Simulation summary

CuZn2GaTe4 (No. 121), biaxial ε∥ = +0.8%, (100) plane by Hartree-Fock → strain energy Es 0.756 meV per atom, half-trace of the in-plane stress tensor (compression negative) 0.486 GPa
hexagonal diamond silicon (No. 194), +1.5% biaxial strain in (0001), no Poisson relaxation by PET-OMat-S (machine-learned potential) → strain energy Es 6.403 meV per atom, half-trace of the in-plane stress tensor (compression negative) 3.112 GPa
Ti3Sn (No. 221), +0.5% uniaxial strain parallel to [111] by PET-MAD-S 1.6 (machine-learned potential) → strain energy Es 0.182 meV per atom, tension-positive uniaxial stress 0.725 GPa
chalcopyrite ZnSnN2 (I-42d), +2% uniaxial strain along [001], other dimensions held by PBEsol → strain energy Es 3.190 meV per atom, tension-positive uniaxial stress 4.108 GPa